Simulation summary

crystal & symmetry & system & theory & result \\
\hline
PbSi$_{2}$Ge$_{3}$ & #156 & in the SnSi$_{2}$Ge$_{3}$ lattice & GGA-PBEsol & D(E) averaged from about 0.2 eV below to about 0.2 eV above E$_{F}$ 0.164 states/eV per atom \\
GaAl$_{2}$ & #15 & at 12 GPa & GGA-PBEsol & D(E) averaged from about 0.2 eV below to about 0.2 eV above E$_{F}$ 0.351 states/eV per atom \\
molybdenum phosphide (MoP) & #187 & strained +2.25% in shear between [1$\bar{1}$00] and [11$\bar{2}$0] & PW91 & D(E) averaged from about 0.2 eV below to about 0.2 eV above E$_{F}$ 0.407 states/eV per atom; average Fermi velocity 5.988 10⁵ m/s \\
RuNiGe$_{4}$ & #166 & +2% (10$\bar{1}$0) biaxial strain & DFT-LDA & D(E) averaged from about 0.2 eV below to about 0.2 eV above E$_{F}$ 0.517 states/eV per atom \\